DFT results

CdI2-type vanadium ditelluride, under uniaxial strain of +2% in the [0001] direction; PBE+rVV10L; magnetic moment per atom 0.23 μ_B/atom
Al6PAs5 in P3m1, No. 156; PBEsol+D3(BJ); electron band mass 0.32 m_0
Na6CS in P-6m2; PET-OMat-S (machine-learned potential); ΔEf 0.13 eV per atom
GaBi in P4/nmm; PBEsol; mass per unit volume 9.024 g/cm3; mean nearest-neighbour distance 2.946 Å; a 4.670 Å; unit cell dimension c 4.702 Å; average of the 12 shortest interatomic distances from the Ga site 3.326 Å
B2 NiAl in Pm-3m, +2% uniaxial strain along [111]; LDA; lowest zone-center optical phonon frequency (negative if imaginary) 286.0 cm-1
WReS4 in P-6m2, No. 187; r²SCAN; D(E) averaged from about 0.2 eV below to about 0.2 eV above EF 0.378 states/eV per atom; DOS spin polarization near EF 71.69 %; largest atomic spin magnetic moment 0.806 μB
MoWRu4Co2 in P-6m2, No. 187, -2% isotropic strain within the (0001) plane; PBE; D(E) averaged from about 0.2 eV below to about 0.2 eV above EF 1.107 states/eV per atom; DOS spin polarization near EF 0.75 %; largest atomic spin magnetic moment 1.294 μB; elastic strain energy 18.78 meV/atom; avg. in-plane stress (+ = tension) -11.28 GPa
magnesium cobaltite (MgCo2O4) in Fd-3m, No. 227, Fd-3m input geometry; r²SCAN; Voigt–Reuss–Hill shear modulus 83.56 GPa; polycrystalline Young's modulus (Hill) 222.0 GPa; ΔE relative to Pmmn -72.69 meV/atom; isotropic Poisson ratio (VRH) 0.328; longitudinal wave velocity of the polycrystalline aggregate 7.937 km/s